DFT results

compound  system  functional  net Bader charge of the reacting Ru atom at the TS [e]  net Bader charge of the reacting C atom at the TS [e]  net Bader charge of the reacting H atom at the TS [e]
pristine Ru(0001)  reaction Ru(EtCp)2 → C14H17Ru* + H* (by C-H scission; Ru(EtCp)2 = bis(ethylcyclopentadienyl)ruthenium) at a full inhibitor layer of methanesulfonic acid (bound by MeSO3H → CH3SO3* + ½ H2; 5.7 per nm²), less one molecule per cell,, 1.57 nm² cell  r²SCAN+rVV10  0.16  -0.19  -0.09